DFT results

compound & space group & system & theory & remark & result \\
\hline
amorphous Si3N4 slab terminated by NH2 (4.3 nm⁻²) and NH (4.3 nm⁻²) & - & Hf atom (bonded to 4 N, and to N of the surface) of intact adsorbed Hf(NMe2)4, surface concentration Γ = 0.86 nm⁻² & r2SCAN+rVV10 & one small patch, and a learned potential made the glass; the surface is metastable, as it has a lower form; a bond of the surface opens & minimum bond distance r_min(Hf–N) 2.02 Å; maximum bond distance r_max(Hf–N) 2.36 Å; interatomic distance of the Hf-N bond (adsorbate to substrate) 2.33 Å; height relative to the topmost heavy atom of the surface before adsorption 1.5 Å \\
second saddle point on the pathway for aqueous-phase Si–N cleavage by HF in a Si(NH2)2(OH)–NH2 cluster representing silicon nitride & - & 3 further explicit waters, etchant at 1 mol/L, associative path; at this point: Si-N breaks & ωB97M-V/SMD//B3LYP-D4 & - & Wiberg bond index of the Si–N bond to the leaving group 0.06; intrinsic atomic orbital partial charge on the central silicon atom 1.90 e; IAO partial charge of the leaving nitrogen atom -0.87 e \\
tetragonal lanthanum disilicide & I41/amd, tetragonal & off-center La_Si & RPBE + defect scattering theory & not checked against measurements & orientationally averaged specific residual resistivity (dilute limit) 32.3 μΩ cm per at.% \\
t-Hf0.5Zr0.5O2:Al (P42/nmc) with 6.25% Al on the cation sublattice and 1.56% charge-compensating V_O on the O sublattice & - & Hf15Zr15Al2O63 SQS supercell, one configuration, matched to the polar phase's (111) plane at -1% biaxial strain, own lowest-energy orientation & r2SCAN+rVV10 & the tetragonal cell is distorted, and is tetragonal only on average & effective coordination number of Al 4.2; mean interatomic distance from Al to its bonded neighbors 1.833 Å; effective coordination number of Hf 6.3; mean interatomic distance from Hf to its bonded neighbors 2.120 Å; effective coordination number of Zr 6.6; mean interatomic distance from Zr to its bonded neighbors 2.147 Å \\